DFT results

Calculations on AcIr2B2 [P6222] with PBE yield a calculated band gap of 0.00 eV.
Calculations on HN3Th2 [P3m1] with r2SCAN+rVV10 yield a density of 9.93 g/cm³, an energy above competing phases of 4 meV/atom and a cohesive energy of 6.46 eV/atom. In experiments on HN3Th2 (monoclinic), the density is 9.76 g/cm³ (powder, X-ray density).
Calculations on KBiCo2O6 (potassium bismuth cobalt oxide) [P312] with r2SCAN yield a formation energy of -1.32 eV/atom.
With PBE, we obtain for hcp rhenium a density of 20.68 g/cm³, an energy above competing phases of 0 meV/atom, a cohesive energy of 7.84 eV/atom and a states at Fermi level of 0.78 per eV per atom. As measured, Re (P63/mmc) has a density of 21.02 g/cm³ (at STP) and a cohesive energy of 774 kJ/mol (0 K).
Calculations on a (1 1 0)-oriented surface of B2 HfRu with PET-MAD, on a structure that it relaxed and DFT didn't yield an adsorption energy of N by a learned potential, which relaxed the structure of -1.37 eV.
Calculations on a (1 0 1)-oriented surface of natrite (sodium carbonate) with r2SCAN+rVV10 yield a surface energy of 0.55 J/m2.
With the study of a defect (r2SCAN+rVV10, against HSE06's band edges, with one trapped carrier's self-interaction removed), we obtain for sulfur-site phosphorus in BeCu2S4Si [Pnma] a defect's formation energy in mid-gap, under the growth that favours it of 0.50 eV.
With VASP (PBEsol with hybrid band edges), we obtain for 1400 °C-grown cubic GaN (anion share 1) Mg-doped to 10^16.4 cm⁻³ an acceptor level of 0.127 eV.
Calculations on Y2PdZn [Fm-3m] with PBEsol yield a formation energy of -0.60 eV/atom.
With r2SCAN+rVV10, we obtain for a (1 1 0)-oriented surface of antifluorite rubidium oxide a surface energy of 0.39 J/m2.
Calculations on a (0001)-oriented surface of intermetallic BaCu2Ga [R-3m] with PBE yield a work function of 1.93 eV.
Calculations on a (3 3 1)-oriented surface of intermetallic LiPd2Bi [Fm-3m] with r2SCAN yield a surface energy of 0.74 J/m2.
With VASP (PBEsol with hybrid band edges), we obtain for ZnTe with P impurities at 10^17.5 cm⁻³, grown at 320 °C under conditions corresponding to 0 on a scale from anion-poor (0) to anion-rich (1) a log10 of the holes per cm³ of 17.42, a log10 of the compensating charge per cm³ of 15.08, a log10 of the solubility per cm³ of 16.90 and a supersaturation of 0.139 eV.
Calculations on Ge, doped with 10^20.3 cm⁻³ Ga, grown at 750 °C with HSE (25% exact exchange in Si, 33% in Ge) yield an acceptor level of 0.00983 eV.
Calculations on Ba2IrTaO6 (barium iridium tantalum oxide) [Fm-3m] (gap: HSE06, wavelength: 589, thickness: 500) with an independent-particle absorption spectrum (r2SCAN, shifted to HSE06's gap) yield a calculated height of the onset of absorption above the band gap of 0.64 eV, a refractive index at 589 nm of 2.36 and a birefringence at 589 nm of 0.000.
With DD-r2SCANH with spin-orbit coupling, we obtain for orthorhombic CaHfO3 [Pnma] a calculated band gap of 7.19 eV.
With r2SCAN+rVV10, we obtain for LaScSb (lanthanum scandium antimonide) [I4/mmm] a volume of 28.6 Å³/atom.
With PBE with harmonic transition-state theory and trapping, we obtain for hydrogen in aluminum with 10000 ppm of scandium at 105°C a log10 of the permeability in mol/(m s Pa^½) of -18.56.
With r2SCAN, we obtain for intermetallic Y3IrPt2Sn3 [P-62m] a formation energy of -1.13 eV/atom.
With TASK, we obtain for cubic perovskite AgF3Mg [Pm-3m] a calculated excess of the least direct gap over the band gap in TASK of 0.55 eV.
Calculations on a (0 0 1)-oriented surface of O9Si4Tl2 [C2] with r2SCAN+rVV10 yield a surface energy of 0.30 J/m2.
With r2SCAN, we obtain for PuNiSi3 (plutonium nickel silicide) [I4mm] a largest atomic moment of 4.92 μB and a magnetisation of 0.78 T.
With r2SCAN+rVV10, we obtain for Zn2BeS3 [Imm2] a formation energy of -1.04 eV/atom.
Calculations on Cu2Sn [P63/mmc] with r2SCAN+rVV10 yield a volume of 15.4 Å³/atom.
Calculations on intermetallic HfPtPb [Cmcm] with r2SCAN+rVV10 yield a formation energy of -0.56 eV/atom.
With r2SCAN, we obtain for O12TeY6 [R-3] a net magnetic moment of 0.00 μB/atom.
With r2SCAN, we obtain for Ni4Al3Si5 (nickel aluminum silicide) [R3m] a net magnetic moment of 0.00 μB/atom.
With r2SCAN, we obtain for CrVO4-type aluminum phosphate a formation energy of -2.81 eV/atom. As measured, AlPO4 (phase not stated) has a formation enthalpy of -2.9949 eV/atom (single crystal, 298 K).
Calculations on Si:Ga ([Ga] = 3×10¹³ cm⁻³, strain ε = +0.32%) with effective-mass theory with HSE06 parameters and dopant level yield a binding energy of 46.2 meV.
Calculations on a (1 0 3)-oriented surface of intermetallic Ta2Os [I4/mmm] with r2SCAN yield a surface energy of 2.62 J/m2.
With VASP (LDA), we obtain for tin ejected from its site in the InP lattice a least electron energy that displaces of 437 keV, an energy of the Frenkel pair of 5.34 eV, a barrier against return of 0.668 eV and a pair's relaxation volume of -5.38 Å³.
Calculations on Sr2MnFeO6 (strontium manganese iron oxide) [R3m] with r2SCAN+U yield a largest atomic moment of 3.79 μB, a magnetisation of 0.39 T and a lead of parallel spins over the best other order of -15 meV per magnetic atom.